Calculated properties

Calculations on RhAsTe in No. 166 with a learned potential, which relaxed it where DFT didn't yield a V (MLIP-relaxed) of 21.21 A^3/atom, a MLIP formation energy of the MLIP-relaxed structure of -0.344 eV atom⁻¹ and a distance to the convex hull for the structure optimised solely with a machine-learnt potential of 247 meV atom⁻¹.